{"compound": "Co atom dissolved interstitially in amorphous TiSi2O6", "system": "charge 0, mean over cells", "method": "DFT-r2SCAN", "remark": "a learned potential made the glass; charge or spin leaves the guest in some cells", "q_Bader(Co) at the migration saddle [e]": 0.84, "net spin moment at the transition state of migration [μ_B]": 1, "nearest-neighbor distance of Co at the transition state of migration [Å]": 1.91, "strain energy of the glass at the transition state of migration [eV]": 1.20}
{"compound": "adsorbate-free Co(0001)", "system": "surface Co atom (bonded to 9 Co, and to Al of the adsorbate; 0.1 Å below the adsorbate-free surface's top heavy atom; one of 2 alike) beside the adsorbed product of the step AlCl3 → AlCl2* + Cl*, coverage 1.19 per nm²", "method": "r2SCAN on r2SCAN+rVV10 geometries", "remark": "the product may have lower forms", "Bader charge on Co in the ground state [e]": -0.63, "Bader charge on core-ionised Co, counting the hole's positive charge [e]": -0.59, "site-resolved Co spin moment in the electronic ground state [μ_B]": 1.55, "local spin magnetic moment on Co in the core-hole state [μ_B]": 0.33, "initial-state Co 2p3/2 CLS range over like atoms (max − min) [eV]": 0.08}